First-principles data

Calculations on a Ga atom (neighbours O at 1.91, 1.93, 1.94, 2.03, 2.09 and 2.20 Å; nearest metal Ga at 2.78 Å; 3.76 Å from the defect) at an O vacancy (charge +2; the missing O was bonded to 3 Ga; nearest metals Ga at 1.9 Å, Ga at 2.2 Å, Ga at 2.6 Å, In at 2.8 Å and Ga at 3.1 Å) in amorphous InGaO_x (In/Ga = 1/2) with r2SCAN (remark: not checked against measurements; a learned potential made the glass; includes a lasting rearrangement of the glass; without the cell's charged background, about 0.2 eV higher per unit of positive charge; with the core hole its sign may differ) yield an initial-state Ga 1s binding-energy shift (relative to its element's mean in the defect-free film) of -0.11 eV and an initial-state Ga 1s binding-energy shift (relative to the same atom without the defect) of -0.39 eV.
With r2SCAN, we obtain for a Ga atom (bonded to 4 O; 2.96 Å from the defect) at an O vacancy holding one H (charge +1; as H on metal; the missing O was bonded to 1 Ga and 3 Zn; nearest metals Zn at 2.0 Å, Zn at 2.0 Å, Ga at 2.1 Å, Zn at 2.1 Å and Ga at 3.2 Å) in amorphous GaZnO_x (Ga/Zn = 1/1) (remark: not checked against measurements; a learned potential made the glass; without the cell's charged background, about 0.2 eV higher per unit of positive charge; with the core hole its sign may differ) an initial-state Ga 1s binding-energy shift (relative to its element's mean in the defect-free film) of -0.30 eV and an initial-state Ga 1s binding-energy shift (relative to the same atom without the defect) of -0.01 eV.
With r2SCAN, we obtain for a Ga atom (bonded to 4 O; 2.51 Å from the defect) at interstitial H (charge -1; as a hydroxyl; nearest metals Ga at 2.5 Å, Ga at 2.5 Å, Ga at 2.7 Å, Ga at 2.9 Å and Ga at 3.1 Å) in am-Ga2O3 (remark: not checked against measurements; a learned potential made the glass; metals trap two of the electrons; without the cell's charged background, about 0.2 eV higher per unit of positive charge; with the core hole its sign may differ) an initial-state Ga 1s binding-energy shift (relative to its element's mean in the defect-free film) of 0.56 eV and an initial-state Ga 1s binding-energy shift (relative to the same atom without the defect) of 0.38 eV.
Calculations on a Ga atom (neighbours O at 1.88, 1.89 and 1.93 Å; H at 1.53 Å; nearest metal Ga at 2.87 Å; 1.53 Å from the defect) at an O vacancy holding one H (charge -1; as H on metal; the missing O was bonded to 3 Ga; nearest metals Ga at 1.7 Å, Ga at 1.7 Å, Ga at 1.7 Å, Ga at 3.5 Å and Ga at 3.7 Å) in a-InGaZnO (In:Ga:Zn = 1:4:1) with r2SCAN (remark: not checked against measurements; a learned potential made the glass; metals trap two of the electrons, and in HSE06 such forms are almost never as stable as charge +1; without the cell's charged background, about 0.2 eV higher per unit of positive charge; with the core hole its sign may differ) yield an initial-state Ga 1s binding-energy shift (relative to its element's mean in the defect-free film) of -0.45 eV and an initial-state Ga 1s binding-energy shift (relative to the same atom without the defect) of -0.34 eV.
Calculations on a Ga atom (with a share of the trapped electrons; neighbours O at 1.86, 1.88 and 1.90 Å; nearest metal Ga at 2.43 Å; 1.55 Å from the defect) at an O vacancy holding one H (charge -1; as H on metal; the missing O was bonded to 3 Ga; nearest metals Ga at 1.5 Å, Ga at 1.5 Å, Ga at 1.8 Å, Ga at 3.3 Å and Ga at 3.5 Å) in amorphous GaZnO_x (Ga/Zn = 5/1) with r2SCAN (remark: not checked against measurements; a learned potential made the glass; metals trap two of the electrons; without the cell's charged background, about 0.2 eV higher per unit of positive charge; with the core hole its sign may differ) yield an initial-state Ga 1s binding-energy shift (relative to its element's mean in the defect-free film) of 0.16 eV and an initial-state Ga 1s binding-energy shift (relative to the same atom without the defect) of 0.03 eV.
With r2SCAN, we obtain for a Ga atom (bonded to 4 O; 2.87 Å from the defect) at an O vacancy holding one H (charge +1; as H on metal; the missing O was bonded to 1 Ga and 3 Zn; nearest metals Zn at 1.7 Å, Zn at 2.1 Å, Ga at 2.7 Å, Zn at 2.7 Å and Ga at 3.5 Å) in a-InGaZnO (In:Ga:Zn = 1:3:6) (remark: not checked against measurements; a learned potential made the glass; without the cell's charged background, about 0.2 eV higher per unit of positive charge; with the core hole its sign may differ) an initial-state Ga 1s binding-energy shift (relative to its element's mean in the defect-free film) of -0.06 eV and an initial-state Ga 1s binding-energy shift (relative to the same atom without the defect) of -0.01 eV.
With r2SCAN, we obtain for a Ga atom (bonded to 5 O; 1.87 Å from the defect) at an O vacancy (charge +2; the missing O was bonded to 3 Ga; nearest metals Ga at 1.9 Å, Ga at 1.9 Å, Ga at 2.0 Å, Ga at 3.5 Å and Ga at 3.6 Å) in amorphous InGaO_x (In/Ga = 1/5) (remark: not checked against measurements; a learned potential made the glass; without the cell's charged background, about 0.2 eV higher per unit of positive charge; with the core hole its sign may differ) an initial-state Ga 1s binding-energy shift (relative to its element's mean in the defect-free film) of 0.08 eV and an initial-state Ga 1s binding-energy shift (relative to the same atom without the defect) of 0.11 eV.
With r2SCAN, we obtain for a Ga atom (bonded to 4 O; 3.82 Å from the defect) at an O vacancy (charge 0; the missing O was bonded to 2 Ga and 1 Zn; nearest metals Zn at 1.3 Å, Ga at 1.6 Å, Ga at 2.8 Å, Ga at 3.2 Å and Ga at 3.5 Å) in amorphous GaZnO_x (Ga/Zn = 2/1) (remark: not checked against measurements; a learned potential made the glass; includes a lasting rearrangement of the glass; with the core hole its sign may differ) an initial-state Ga 1s binding-energy shift (relative to its element's mean in the defect-free film) of 0.41 eV and an initial-state Ga 1s binding-energy shift (relative to the same atom without the defect) of 0.01 eV.
Calculations on a Ga atom (bonded to 4 O; 3.76 Å from the defect) at interstitial H (charge +1; as a hydroxyl; nearest metals In at 2.5 Å, In at 2.5 Å, In at 2.7 Å, Zn at 3.0 Å and In at 3.3 Å) in a-InGaZnO (In:Ga:Zn = 2:1:2) with r2SCAN (remark: not checked against measurements; a learned potential made the glass; without the cell's charged background, about 0.2 eV higher per unit of positive charge; with the core hole its sign may differ) yield an initial-state Ga 1s binding-energy shift (relative to its element's mean in the defect-free film) of -0.13 eV and an initial-state Ga 1s binding-energy shift (relative to the same atom without the defect) of -0.04 eV.
Calculations on a Ga atom (bonded to 4 O; 3.60 Å from the defect) at an O vacancy with one H 2.4 Å away (charge -1; as H on metal; the missing O was bonded to 2 Ga and 1 Zn; the metals nearest to the vacant site are Zn at 1.4 Å, Ga at 1.4 Å, Ga at 2.0 Å, Zn at 3.4 Å and Zn at 3.7 Å) in amorphous InGaZnO4 (cooled at 3 K/ps) with r2SCAN (remark: not checked against measurements; a learned potential made the glass; it may ionize in a larger cell; metals trap two of the electrons, and in HSE06 such forms are almost never as stable as charge +1; without the cell's charged background, about 0.2 eV higher per unit of positive charge; with the core hole its sign may differ) yield an initial-state Ga 1s binding-energy shift (relative to its element's mean in the defect-free film) of 0.19 eV and an initial-state Ga 1s binding-energy shift (relative to the same atom without the defect) of -0.04 eV.
With r2SCAN, we obtain for a Ga atom (bonded to 4 O; 3.05 Å from the defect) at an O vacancy holding one H (charge +1; as H on metal; the missing O was bonded to 1 In and 2 Zn; nearest metals Zn at 1.9 Å, In at 1.9 Å, Zn at 1.9 Å, Ga at 3.5 Å and Ga at 3.7 Å) in a-InGaZnO (In:Ga:Zn = 1:2:1) (remark: not checked against measurements; a learned potential made the glass; includes a lasting rearrangement of the glass; without the cell's charged background, about 0.2 eV higher per unit of positive charge; with the core hole its sign may differ) an initial-state Ga 1s binding-energy shift (relative to its element's mean in the defect-free film) of 0.52 eV and an initial-state Ga 1s binding-energy shift (relative to the same atom without the defect) of 0.03 eV.
With r2SCAN, we obtain for a Ga atom (bonded to 4 O; 3.90 Å from the defect) at an O vacancy holding one H (charge +1; as H on metal; the missing O was bonded to 4 In; nearest metals In at 2.1 Å, In at 2.2 Å, In at 2.6 Å, In at 2.6 Å and In at 3.7 Å) in a-InGaZnO (In:Ga:Zn = 3:1:1) (remark: not checked against measurements; a learned potential made the glass; without the cell's charged background, about 0.2 eV higher per unit of positive charge; with the core hole its sign may differ) an initial-state Ga 1s binding-energy shift (relative to its element's mean in the defect-free film) of 0.62 eV and an initial-state Ga 1s binding-energy shift (relative to the same atom without the defect) of 0.26 eV.
With r2SCAN, we obtain for a Ga atom (bonded to 4 O; 2.94 Å from the defect) at an O vacancy (charge +2; the missing O was bonded to 3 In; nearest metals In at 2.3 Å, In at 2.6 Å, Ga at 2.9 Å, In at 3.3 Å and Ga at 3.4 Å) in amorphous In-Ga oxide (In:Ga = 2:1) (remark: not checked against measurements; a learned potential made the glass; without the cell's charged background, about 0.2 eV higher per unit of positive charge; with the core hole its sign may differ) an initial-state Ga 1s binding-energy shift (relative to its element's mean in the defect-free film) of -0.10 eV and an initial-state Ga 1s binding-energy shift (relative to the same atom without the defect) of 0.17 eV.
Calculations on a Ga atom (bonded to 4 O; 3.43 Å from the defect) at an O vacancy holding one H (charge -1; as H on metal; the missing O was bonded to 1 In and 2 Zn; nearest metals Zn at 1.8 Å, Zn at 2.0 Å, In at 2.1 Å, In at 3.3 Å and Ga at 3.4 Å) in a-InGaZnO (In:Ga:Zn = 3:1:2) with r2SCAN (remark: not checked against measurements; a learned potential made the glass; it may ionize in a larger cell; metals trap two of the electrons, and in HSE06 such forms are almost never as stable as charge +1; without the cell's charged background, about 0.2 eV higher per unit of positive charge; with the core hole its sign may differ) yield an initial-state Ga 1s binding-energy shift (relative to its element's mean in the defect-free film) of 0.24 eV and an initial-state Ga 1s binding-energy shift (relative to the same atom without the defect) of -0.04 eV.
Calculations on a Ga atom (bonded to 5 O; 3.21 Å from the defect) at an O vacancy holding two H (charge +2; as one H on metal and a hydroxyl; the missing O was bonded to 2 In, 1 Ga and 1 Zn; nearest metals Zn at 1.8 Å, Ga at 1.9 Å, In at 2.8 Å, In at 2.8 Å and In at 3.2 Å) in a-InGaZnO (In:Ga:Zn = 3:2:1) with r2SCAN (remark: not checked against measurements; a learned potential made the glass; without the cell's charged background, about 0.2 eV higher per unit of positive charge; with the core hole its sign may differ) yield an initial-state Ga 1s binding-energy shift (relative to its element's mean in the defect-free film) of 0.20 eV and an initial-state Ga 1s binding-energy shift (relative to the same atom without the defect) of 0.19 eV.
Calculations on a Ga atom (bonded to 4 O; 3.84 Å from the defect) at interstitial H (charge -1; as H on metal; nearest metals Zn at 1.7 Å, Zn at 2.0 Å, Zn at 2.4 Å, Zn at 2.5 Å and Zn at 2.9 Å) in amorphous Ga-Zn oxide (Ga:Zn = 1:5) with r2SCAN (remark: not checked against measurements; a learned potential made the glass; usually not the lowest form at this charge; without the cell's charged background, about 0.2 eV higher per unit of positive charge; with the core hole its sign may differ) yield an initial-state Ga 1s binding-energy shift (relative to its element's mean in the defect-free film) of -0.10 eV and an initial-state Ga 1s binding-energy shift (relative to the same atom without the defect) of 0.06 eV.